r²SCAN with independent particles and HSE06's gap predicts that Rb₂InGaH₄ in Pmma (gap: HSE06, wavelength: 589, thickness: 500) has a theoretical maximum solar cell efficiency for a film 500 nm thick of 23.5 % and a high-frequency dielectric constant ε∞ in the independent-particle approximation of 5.42.